Calculated properties

SnSi6 in C2/m, neutral Si vacancy (site 3 of 6), 42-atom cell | r2SCAN meta-GGA | mean radial displacement of the defect's first coordination shell (positive outward) -0.581 Å | maximum displacement of a host atom from its unrelaxed position 2.186 Å
V4W3Cr in P4/mmm, neutral V vacancy (14-fold site), 32-atom cell | r2SCAN meta-GGA | mean radial displacement of the defect's first coordination shell (positive outward) -0.026 Å | maximum displacement of a host atom from its unrelaxed position 0.065 Å
hexagonal ZnY$_{4}$N$_{3}$ in P6$_{3}$/mmc, V$_\text{Zn}^{0}$, 48-atom supercell | r2SCAN meta-GGA | mean radial displacement of the defect's first coordination shell (positive outward) -0.004 Å | maximum displacement of a host atom from its unrelaxed position 0.087 Å
monoclinic Sn$_{4}$Ga$_{2}$In$_{5}$ in C2/m, V$_\text{In}^{0}$ (9-fold site), 33-atom supercell | r2SCAN meta-GGA | mean radial displacement of the defect's first coordination shell (positive outward) -0.305 Å | maximum displacement of a host atom from its unrelaxed position 1.488 Å
trigonal In$_{3}$AgY$_{3}$Ge$_{2}$ in P31m, V$_\text{In}^{0}$, 27-atom supercell | r2SCAN meta-GGA | mean radial displacement of the defect's first coordination shell (positive outward) -0.042 Å | maximum displacement of a host atom from its unrelaxed position 0.150 Å
trigonal TaHfVC$_{3}$ in P3m1, Ta$_\text{V}^{0}$ (site 2 of 2), 48-atom supercell | r2SCAN meta-GGA | mean radial displacement of the defect's first coordination shell (positive outward) 0.044 Å | maximum displacement of a host atom from its unrelaxed position 0.142 Å
Ca2MnPd9 in P4/mmm, neutral Pd-on-Ca antisite, 24-atom cell | r2SCAN meta-GGA | mean radial displacement of the defect's first coordination shell (positive outward) -0.059 Å | maximum displacement of a host atom from its unrelaxed position 0.096 Å
monoclinic Al$_{7}$Ag$_{2}$La$_{2}$Sr in C2/m, La$_\text{Ag}^{0}$, 36-atom supercell | r2SCAN meta-GGA | mean radial displacement of the defect's first coordination shell (positive outward) 0.216 Å | maximum displacement of a host atom from its unrelaxed position 0.302 Å
tetragonal Al$_{3}$InSb$_{4}$ in I-42m, V$_\text{Al}^{0}$ (site 1 of 2), 32-atom supercell | r2SCAN meta-GGA | mean radial displacement of the defect's first coordination shell (positive outward) -0.183 Å | maximum displacement of a host atom from its unrelaxed position 0.204 Å
tetragonal Al$_{2}$CuIr$_{2}$CrZr$_{2}$ in P-4m2, Cr$_\text{Cu}^{0}$, 32-atom supercell | r2SCAN meta-GGA | mean radial displacement of the defect's first coordination shell (positive outward) 0.048 Å | maximum displacement of a host atom from its unrelaxed position 0.056 Å
LiInS2 in Pna21, neutral Li-on-In antisite, 32-atom cell | r2SCAN meta-GGA | mean radial displacement of the defect's first coordination shell (positive outward) -0.069 Å | maximum displacement of a host atom from its unrelaxed position 0.299 Å
triclinic Ge$_{3}$Si in P-1, V$_\text{Ge}^{0}$ (site 3 of 6), 32-atom supercell | r2SCAN meta-GGA | mean radial displacement of the defect's first coordination shell (positive outward) -0.595 Å | maximum displacement of a host atom from its unrelaxed position 2.083 Å
triclinic ZrHf$_{3}$O in P1, V$_\text{Zr}^{0}$ (13-fold site), 30-atom supercell | r2SCAN meta-GGA | mean radial displacement of the defect's first coordination shell (positive outward) 0.052 Å | maximum displacement of a host atom from its unrelaxed position 0.098 Å
tetragonal AlFe$_{2}$Ti$_{3}$ in P4/mmm, Ti$_\text{Al}^{0}$, 24-atom supercell | r2SCAN meta-GGA | mean radial displacement of the defect's first coordination shell (positive outward) -0.008 Å | maximum displacement of a host atom from its unrelaxed position 0.044 Å
BaMg4GeSi2 in P4/mmm, neutral Mg-on-Si antisite, 32-atom cell | r2SCAN meta-GGA | mean radial displacement of the defect's first coordination shell (positive outward) 0.167 Å | maximum displacement of a host atom from its unrelaxed position 0.167 Å
LaRhPdSi2 in I-4m2, neutral Pd vacancy, 25-atom cell | r2SCAN meta-GGA | mean radial displacement of the defect's first coordination shell (positive outward) -0.141 Å | maximum displacement of a host atom from its unrelaxed position 0.151 Å